DFT results

DFT (r2SCAN) predicts that ordered Si0.5Sn0.375Ge0.125 (space group Pm-3m, no. 221) (remark: doubtful: the cell and its end members may not have kept one structure) has an energy of mixing ΔE_mix (reference states: SiSn and SiGe, both in space group Fm-3m) of 36.57 meV atom⁻¹.